## K2Zn2Si8O19 [C2]
r²SCAN results
EFG V_zz (K): -1.54 ×10²¹ V/m²
EFG asymmetry parameter η at the K site: 0.53
K quadrupolar coupling magnitude: 2.25 MHz
highest K NQR frequency: 1.18 MHz
EFG V_zz (Zn): -5.37 ×10²¹ V/m²
EFG asymmetry parameter η at the Zn site: 0.64

## Rb2Mg3Br8 [C2/m]
r2SCAN+rVV10 results
EFG V_zz (Rb): -4.71 ×10²¹ V/m²
EFG asymmetry parameter η at the Rb site: 0.20
Rb quadrupolar coupling magnitude: 15.2 MHz
highest Rb NQR frequency: 7.65 MHz

## F5Fe3O [P2_1]
r2SCAN+U results
EFG V_zz (O): -3.45 ×10²¹ V/m²
EFG asymmetry parameter η at the O site: 0.30
O quadrupolar coupling magnitude: 2.14 MHz
highest O NQR frequency: 0.630 MHz

## VF4 [P21/c]
r2SCAN+U+rVV10 results
EFG V_zz (V): -3.92 ×10²¹ V/m²
EFG asymmetry parameter η at the V site: 0.05
V quadrupolar coupling magnitude: 4.93 MHz
highest V NQR frequency: 1.06 MHz

## CeH2O6P2 [P-3m1]
r2SCAN+rVV10 results
EFG V_zz (P): -2.49 ×10²¹ V/m²
EFG asymmetry parameter η at the P site: 0.00
EFG V_zz (O): 8.11 ×10²¹ V/m²
EFG asymmetry parameter η at the O site: 0.07
O quadrupolar coupling magnitude: 5.02 MHz
highest O NQR frequency: 1.51 MHz

## Fr2H6MnNa [P-3m1]
r²SCAN results
EFG V_zz (Fr): 19.2 ×10²¹ V/m²
EFG asymmetry parameter η at the Fr site: 0.00
EFG V_zz (Na): -3.51 ×10²¹ V/m²
EFG asymmetry parameter η at the Na site: 0.00
Na quadrupolar coupling magnitude: 8.83 MHz
highest Na NQR frequency: 4.41 MHz

## AlAu5Cu2 [Pbam]
r²SCAN results
EFG V_zz (Cu): -0.82 ×10²¹ V/m²
EFG asymmetry parameter η at the Cu site: 0.74
Cu quadrupolar coupling magnitude: 4.37 MHz
highest Cu NQR frequency: 2.37 MHz
EFG V_zz (Al): 0.90 ×10²¹ V/m²
EFG asymmetry parameter η at the Al site: 0.69

## SrAs [P-6m2]
r2SCAN+rVV10 results
EFG V_zz (As): 33.9 ×10²¹ V/m²
EFG asymmetry parameter η at the As site: 0.00
As quadrupolar coupling magnitude: 255 MHz
highest As NQR frequency: 127 MHz

## BO5PPb [P3_121]
r²SCAN results
EFG V_zz (P): 5.22 ×10²¹ V/m²
EFG asymmetry parameter η at the P site: 0.87

## Ge3Ir4La2Rh [P-4m2]
r²SCAN results
EFG V_zz (La): 3.26 ×10²¹ V/m²
EFG asymmetry parameter η at the La site: 0.89
La quadrupolar coupling magnitude: 16.2 MHz
highest La NQR frequency: 3.18 MHz
EFG V_zz (Rh): 2.56 ×10²¹ V/m²
EFG asymmetry parameter η at the Rh site: 0.00

## CaAgZn2Al2 [P-3m1]
r²SCAN results
EFG V_zz (Zn): 2.59 ×10²¹ V/m²
EFG asymmetry parameter η at the Zn site: 0.00
Zn quadrupolar coupling magnitude: 7.63 MHz
highest Zn NQR frequency: 2.29 MHz
EFG V_zz (Al): 1.28 ×10²¹ V/m²
EFG asymmetry parameter η at the Al site: 0.00

## C2NaO6Rb3 [P-3m1]
r²SCAN results
EFG V_zz (Na): 0.46 ×10²¹ V/m²
EFG asymmetry parameter η at the Na site: 0.00
Na quadrupolar coupling magnitude: 1.16 MHz
highest Na NQR frequency: 0.580 MHz
EFG V_zz (C): 3.04 ×10²¹ V/m²
EFG asymmetry parameter η at the C site: 0.00

## Sc2TiAuN [P4/mmm]
r²SCAN results
EFG V_zz (Sc): -5.89 ×10²¹ V/m²
EFG asymmetry parameter η at the Sc site: 0.39
Sc quadrupolar coupling magnitude: 31.3 MHz
highest Sc NQR frequency: 6.60 MHz
EFG V_zz (Ti): -10.1 ×10²¹ V/m²
EFG asymmetry parameter η at the Ti site: 0.00

## Ca2Pd6Sb [C2/m]
r²SCAN results
EFG V_zz (Ca): 0.81 ×10²¹ V/m²
EFG asymmetry parameter η at the Ca site: 0.06
Ca quadrupolar coupling magnitude: 0.799 MHz
highest Ca NQR frequency: 0.171 MHz
EFG V_zz (Sb): -12.4 ×10²¹ V/m²
EFG asymmetry parameter η at the Sb site: 0.43

## La3GaO [Pm-3m]
r2SCAN+rVV10 results
EFG V_zz (La): -13.3 ×10²¹ V/m²
EFG asymmetry parameter η at the La site: 0.00
La quadrupolar coupling magnitude: 66.0 MHz
highest La NQR frequency: 14.1 MHz
EFG V_zz (Ga): 0.00 ×10²¹ V/m²
EFG V_zz (O): 0.00 ×10²¹ V/m²

## CCoInMn2 [P4/mmm]
r²SCAN results
EFG V_zz (Mn): -8.97 ×10²¹ V/m²
EFG asymmetry parameter η at the Mn site: 0.18
Mn quadrupolar coupling magnitude: 71.5 MHz
highest Mn NQR frequency: 21.3 MHz
EFG V_zz (Co): -8.75 ×10²¹ V/m²
EFG asymmetry parameter η at the Co site: 0.00